Compound; Symmetry; System; Method; Result; expt.
Nb3V3GaGe; R3, no. 146; -; GGA-PBE; E_f -0.21 eV/atom; -
Pb3HgSnS5; I4mm, no. 107; at 2 GPa; CHGNet 0.3.0 (machine-learned potential); volume per atom 24.6 Å^3/atom; -
LiSbOSe; R3m; -; r²SCAN+D4; theoretical lowest direct bandgap 2.175 eV; -
CdZn3Se2Te2; P-4m2, no. 115; -; GGA-PBE; directionally averaged hole effective mass (harmonic mean) 0.167 m_0; -
Ni4AuCuSn2; R-3m; +1.5% biaxial strain in the (0001) plane; r²SCAN; density of states within about 0.2 eV of the Fermi energy 0.489 states/eV per atom; -
wurtzite beryllia; -; uniaxially strained by +1.6% along [0001], zero transverse strain; GGA-PBEsol; "minimum optical phonon frequency ω_min at the Γ point (imaginary modes negative) 319.6 cm⁻¹; direction-averaged optical dielectric constant 3.131"; unstrained BeO (P63mc): electronic permittivity 2.9 (square of refractive index)
FeNi; P4/mmm, no. 123; with the lattice vectors of FePd; GGA-PBEsol; minimum optical phonon frequency ω_min at the Γ point (imaginary modes negative) 144.2 cm⁻¹; -
Ga3Al3As5Sb; P3m1, no. 156; -; DFT-LDA; E_f -0.36 eV/atom; -
Na2Cd3Te4; P-43m, no. 215; -; PET-OMAD-S (machine-learned potential); "Voigt–Reuss–Hill shear modulus 7.51 GPa; Young's modulus E in the Hill approximation 20.72 GPa; elastic stiffness c11 39.60 GPa; elastic stiffness c12 23.21 GPa; elastic stiffness c44 7.08 GPa"; -
TiBiFe2O6; R3, no. 146; at 9 GPa; GGA-PBE; net magnetic moment μ 0.00 μB/atom; -
barium aluminum tantalate; Fm-3m, no. 225; -; GGA-PBEsol; volume per atom 12.6 Å^3/atom; -
MgScYO4; Aem2, no. 39; -; r²SCAN; theoretical lowest direct bandgap 4.164 eV; -
hexagonal tripotassium antimonide; -; -; optB88-vdW; theoretical lowest direct bandgap 0.442 eV; band gap 1.1 eV (hexagonal, n-type photocathode)
PbHfO2S; P4/mmm, no. 123; at 3 GPa; SevenNet-l3i5 (machine-learned potential); elastic stiffness c44 29.43 GPa; -
AgCu3Ni2Sn2; Pm; -1% biaxial strain in the (001) plane; GGA-PBEsol; "density of states within about 0.2 eV of the Fermi energy 0.424 states/eV per atom; strain energy 1.834 meV per atom; average in-plane stress (tensile positive) -2.111 GPa"; -
W4Se5S3; Cm, no. 8; -; PBE+D3(BJ); volume per atom 19.0 Å^3/atom; -